We ran r2SCAN+rVV10 on hydroxylated m-ZrO2(001) (7.5 bridging OH nm⁻²) after exchange of 7.5 OH nm⁻² for Cl (A = 1.07 nm² per surface cell) (remark: from a provisional projection) and found that its mean ICOHP for Cl-Zr pairs where the added Cl binds to 2 Zr is -3.00 eV and its mean ICOBI per Cl–Zr bond, added Cl with 2 Zr neighbours is 0.48.